Simulation summary

Within r²SCAN, from the optical spectrum, Bi3Li4 [Immm] is found to have a plasma energy of the free electrons of 6.58 eV.
Within r²SCAN, from the optical spectrum, Rb4K4Pt [I4/m] is found to have a plasma energy of the free electrons of 2.64 eV.
Within r²SCAN, from the optical spectrum, Be5Si3 [Cmcm] (wavelength: 633, thickness: 10) is found to have a plasma energy of the free electrons of 3.23 eV.
CaNd3Sc4Te8 [R3m] was studied in r²SCAN, from the optical spectrum, where its plasma energy of the free electrons equals 1.84 eV.